Calculated properties

formula	symmetry	case	functional	remark	result	experiment
RbKCa2Sb2	P4mm	neutral Rb-on-K antisite, 24-atom cell, from the pure elements	LDA	doubtful: it includes the strain energy of another functional's geometry	formation energy -0.10 eV	-
Sc2Se	P-3m1, No. 164	neutral interstitial Sc, supercell of 27 atoms, under selenium-rich conditions	PET-OMat-S (machine-learned potential)	doubtful: a label or description may not fit the structure that was computed	formation energy 3.35 eV	-
ScIn3GaN5	R3m, No. 160	-	r2SCAN	-	lattice constant a 3.449 Å; lattice constant c 42.25 Å	-
Hf2TiSi2	P4/mbm, No. 127	-	PBEsol+DMFT	-	largest lasting moment of a d shell in the paramagnet 0.336 μB; largest instantaneous moment of a d shell 1.641 μB; mass enhancement of the quasiparticles 1.163	-
SrPbSe2	P4/mmm, No. 123	-	HSE06	-	theoretical smallest direct gap 1.299 eV; hole mass (harmonic mean over directions) 0.156 m_e	-
H3CuZnO3Cl	P2_1/m, No. 11	neutral O vacancy (site 1 of 2), 36-atom supercell, referenced to the pure elements	PBEsol	-	formation energy 2.49 eV	-
Pd8Ag	C2/m, No. 12	-	EAM (force field)	-	volume 14.9 Å³/atom	-
Hf3ZrTi2N6	P1, No. 1	neutral Ti vacancy (site 1 of 2), 36-atom supercell, referenced to the pure elements	r2SCAN	-	formation energy 2.26 eV	-
Ga2AsSb	Pmn2_1, No. 31	Sn substitutional on Ga (next to 1 As and 3 Sb), 1-in-16 replacement	HSE06	-	theoretical widest gap near the Fermi level 0.489 eV; theoretical gap between filled and empty levels 0.000 eV	undoped GaAs0.5Sb0.5 (alloy, F-43m): band gap 0.81 eV
Sr2Ag	C2/m	-	mTASK	-	density of states within about 0.2 eV of the Fermi level 0.704 states/eV per atom	-
tellurantimony (antimony telluride)	-	Pd substitutional on Sb, 1-in-14 replacement	r2SCAN+D3(BJ)	-	lattice constant a 4.251 Å; lattice constant c 30.52 Å; mean distance from the doped site to its 6 nearest neighbours 2.808 Å; change in volume per atom -2.645 %	-
Ir4Bi3AsS4	R3, No. 146	-	PET-OMAD-S (machine-learned potential)	-	shear modulus (Hill average) 85.04 GPa; Young's modulus (Hill average) 214.2 GPa; highest zone-centre vibration of the computed cell 357.5 cm⁻¹; energy of mixing from IrBiS and IrAsS in the P213 structure 38.70 meV/atom; Poisson's ratio (Hill average) 0.259; longitudinal speed of sound in a polycrystal 4.674 km/s	-
LaSeCl	Pnma, No. 62	(100) surface, 11.3 Å thick film	SevenNet-l3i5 (machine-learned potential)	-	surface energy 0.57 J/m2	-
IrAl3	Pnma, No. 62	In substitutional on Al (site 1 of 2), 1-in-24 replacement	BEEF-vdW	doubtful: it includes the strain energy of another functional's geometry	substitution energy 0.93 eV	-
BeGePAs	Cc	-	TASK	-	theoretical widest gap near the Fermi level 1.245 eV; theoretical gap between filled and empty levels 1.245 eV	-
Ba2CaAg2S4	C2/m, No. 12	-	HSE12	-	theoretical band gap 2.81 eV	-